First-principles data

r2SCAN+SOC predicts that Ta2Al3Sn (Fmmm, orthorhombic) has a calculated band gap of 0.00 eV.

GGA-PBEsol predicts that Nb2Fe3Co (R-3m, rhombohedral) has a calculated band gap of 0.00 eV.